{"formula": "Cs3(P2O2F10)(PF6)", "sg": "P-1", "xc": "BSE on r²SCAN", "oxygen K-edge XANES linear dichroic signal [Mb]": 16.80, "BSE depth of the lowest-energy O K-edge XAS peak below the CBM [eV]": 7.2}
{"formula": "K4(O2)Br2", "sg": "I4/mmm", "xc": "BSE on r²SCAN", "oxygen K-edge XANES linear dichroic signal [Mb]": 16.06, "BSE depth of the lowest-energy O K-edge XAS peak below the CBM [eV]": 3.0}
{"formula": "SbNOF6", "sg": "P1", "xc": "BSE on r²SCAN", "oxygen K-edge XANES linear dichroic signal [Mb]": 15.33, "BSE depth of the lowest-energy O K-edge XAS peak below the CBM [eV]": 7.7}
{"formula": "(NO)(PF6)", "sg": "P21", "xc": "BSE on r²SCAN", "oxygen K-edge XANES linear dichroic signal [Mb]": 9.92, "BSE depth of the lowest-energy O K-edge XAS peak below the CBM [eV]": 8.0}